Simulation summary

compound & symmetry & theory & remark & top optical phonon [cm-1] \\
\hline
Ti$_{5}$Pt & C2/m & DFT (r2SCAN) & without LO-TO splitting & 286 \\
AgIrCu$_{2}$Al$_{2}$ & Fmm2 & PET-OMat-S (machine-learned potential) & without LO-TO splitting & 380 \\